Calculated properties

* Ca2PdInO6 [P21/c]: r2SCAN meta-GGA unsigned quadrupole coupling constant (QCC) of In 56.5 MHz, highest In NQR frequency 9.21 MHz
* MgTi₂Sn [P4/mmm]: r2SCAN meta-GGA unsigned quadrupole coupling constant (QCC) of Ti 23.7 MHz, highest Ti NQR frequency 4.98 MHz, Vzz at the Sn nucleus -5.64 ×10²¹ V/m², EFG asymmetry (Sn) 0.64
* MnPd4Bi [C2/m]: r2SCAN meta-GGA unsigned quadrupole coupling constant (QCC) of Bi 43.5 MHz, highest Bi NQR frequency 6.68 MHz
* BiAlCl6 [P21/c]: r²SCAN+rVV10 unsigned quadrupole coupling constant (QCC) of Al 2.83 MHz, highest Al NQR frequency 0.812 MHz
* TaNbGaC [P6₃mc]: r2SCAN meta-GGA unsigned quadrupole coupling constant (QCC) of Nb 26.5 MHz, highest Nb NQR frequency 4.41 MHz, Vzz at the Ga nucleus -13.3 ×10²¹ V/m², EFG asymmetry (Ga) 0.00, unsigned quadrupole coupling constant (QCC) of Ga 55.0 MHz, highest Ga NQR frequency 27.5 MHz
* MgCuAl₃ [Pnma]: r2SCAN meta-GGA unsigned quadrupole coupling constant (QCC) of Cu 3.45 MHz, highest Cu NQR frequency 1.93 MHz
* LaMgGe₂ [Pnma]: r2SCAN meta-GGA unsigned quadrupole coupling constant (QCC) of Mg 2.48 MHz, highest Mg NQR frequency 0.703 MHz
* ScPd₃Ga [Cmcm]: r2SCAN meta-GGA unsigned quadrupole coupling constant (QCC) of Ga 8.46 MHz, highest Ga NQR frequency 4.30 MHz
* MgInNpCl₆ [P3̄1c]: r²SCAN+U unsigned quadrupole coupling constant (QCC) of In 14.0 MHz, highest In NQR frequency 2.34 MHz, Vzz at the Cl nucleus -4.47 ×10²¹ V/m², EFG asymmetry (Cl) 0.38, unsigned quadrupole coupling constant (QCC) of Cl 8.83 MHz, highest Cl NQR frequency 4.52 MHz
* Ba₂Cu₂IrO₆ [C2/m]: r²SCAN+U unsigned quadrupole coupling constant (QCC) of Cu 70.0 MHz, highest Cu NQR frequency 35.0 MHz
* Ca2InSbP [P21/m]: r²SCAN+rVV10 unsigned quadrupole coupling constant (QCC) of Sb 392 MHz, highest Sb NQR frequency 112 MHz, Vzz at the P nucleus 5.10 ×10²¹ V/m², EFG asymmetry (P) 0.43
* MgHfAgIn [P4mm]: r2SCAN meta-GGA unsigned quadrupole coupling constant (QCC) of In 119 MHz, highest In NQR frequency 19.8 MHz